First-principles data

Formula	Space group	Method	Kurtz–Perry effective second-harmonic generation coefficient dKP [pm/V]	d_max for E(2ω) ∥ E(ω) [pm/V]	Nonlinear optical Miller delta δM [pm/V]
SrCaZnP2	Cmc21	r2SCAN meta-GGA	15.9	23.8	0.043